Simulation summary

At the r2SCAN+rVV10 level, AlMe2(OiPr) adsorbed on bare Ge(100), with buckled dimers (p(2×2)) (adsorbed as the whole molecule, 0.78 per square nanometre) shows a shortest Al-Ge bond length between adsorbate and surface of 2.59 Å, a shortest O-Ge bond length between adsorbate and surface of 1.93 Å, a largest Δd(Al-O) on adsorption of 0.176 Å, a largest Δd(C-O) on adsorption of 0.044 Å and a largest Δd(Al-C) on adsorption of 0.016 Å.